Crystal, Space group, System, experiment, Theory, Remark, Result
CaLi2Se2, P-3m1, -, -, r2SCAN+rVV10, -, shear modulus 32 GPa; Young's modulus 77 GPa
Bi4NaNi4Sc5Te2, P3m1, temperature: 300, -, Boltzmann equation in the hybrid HSE06, -, "mean width of the phonons, as a share of their frequency, in HSE06 at 300 K 1.2 %; share of the lattice thermal conductivity that is tunnelling between modes at 300 K by the Boltzmann equation in HSE06 3.92 %"
BeAl4B7, P-6m2, -, -, r2SCAN, -, volume 9 Å³/atom
AlNb2Ti3, Cmmm, -, -, r2SCAN, -, largest atomic moment 0.69 μB; magnetisation 0.00 T; size of the spin polarisation at Fermi level 0.00 %; lead of parallel spins over the best other order -22.3 meV per magnetic atom
F12S2Si, P-3, -, -, HSE06, -, theoretical band gap 7.3 eV
CaFeLaO4(010) surface, Cmc21, -, -, r2SCAN+U, -, ionization potential 3.9 eV
cadmium silicon diarsenide (CdSiAs2), P-42c, -, "CdSiAs2 (chalcopyrite, I-42d): band gap 1.55 eV", G0W0 with spin-orbit coupling, -, theoretical band gap 0.6 eV
CdSe3Sn, C2221, -, -, r2SCAN+rVV10, -, bulk modulus 25 GPa
BaFe4P12, Im-3, -, -, r2SCAN, -, root-mean-square Fermi velocity 1.94 10⁵ m/s
Cu2O11Ta4, P2/c, -, -, r2SCAN+U, -, volume 12 Å³/atom
K4Pr2S4Se3, P2, -, -, "an independent-particle absorption spectrum (r2SCAN+rVV10, shifted to HSE06's gap)", 4f levels left out, theoretical height of the onset of absorption above the band gap 0.28 eV; birefringence at 589 nm 0.886; refractive index at 589 nm 2.58
AlCd2Cs2InTe6, C2/c, -, -, r2SCAN, -, magnetic moment 0.0 μB/atom
2H-AgGaO2, P63/mmc, carriers: holes, -, "a model fitted to full electron-phonon transport (PBEsol, on bands fitted to HSE06's)", -, "best power factor with holes, as a mean over directions, by a model fitted to full matrix elements 24 μW/(cm K²)"
AsCd2P3Si2, C2, -, -, r2SCAN, -, electronic permittivity by r2SCAN 10.01
TaW2, Fmmm, -, -, r2SCAN, -, formation energy -0.1 eV/atom
SnTa2O6, C2/c, gap: G0W0, -, G₀W₀@r2SCAN, -, "theoretical least direct gap by G0W0, before the exciton 3.72 eV"
CaCo2Ru4Sb7Ta3TiV2, R3m, -, -, PBEsol, -, density 9.13 g/cm³; energy above competing phases 45 meV/atom
CuRb2TaTe4, Fddd, -, -, r2SCAN, -, magnetic moment 0.0 μB/atom
CsSi2, P-3m1, spin-orbit: if heavy, -, anisotropic Eliashberg theory in r2SCAN, -, "superconducting temperature by anisotropic Eliashberg theory in r2SCAN, with any correction for spin-orbit coupling 1.4 K"
In3LiMgP4, I222, -, -, r2SCAN+rVV10, -, bulk modulus 65 GPa
Cs2RbSrSiS4I, P21/c, -, -, HSE06, -, theoretical band gap 4.2 eV
Ba4Pt3Si16P4, P-43n, -, -, r2SCAN+rVV10, -, theoretical band gap 0.3 eV
AsCd2GaS2, Pmn21, -, -, r2SCAN+rVV10, -, shear modulus 23 GPa; Young's modulus 63 GPa
CsRb2Ta3O6(BO3)2, Amm2, -, -, r2SCAN, -, shear modulus 81 GPa; Young's modulus 208 GPa